DFT results

## monoclinic Cd<sub>2</sub>MgTe<sub>4</sub>Zn (Cm, no. 8)
LDA results
remark: doubtful: it includes the strain energy of another functional's geometry
enthalpy of mixing ΔH<sub>mix</sub> from the Cm end members Cd<sub>3</sub>ZnTe<sub>4</sub> and Mg<sub>3</sub>ZnTe<sub>4</sub>: 0.982 meV per atom

## monoclinic CdMg<sub>2</sub>Te<sub>4</sub>Zn (Cm, no. 8)
HSEsol results
remark: doubtful: it includes the strain energy of another functional's geometry
enthalpy of mixing ΔH<sub>mix</sub> from the Cm end members Cd<sub>3</sub>ZnTe<sub>4</sub> and Mg<sub>3</sub>ZnTe<sub>4</sub>: 0.892 meV per atom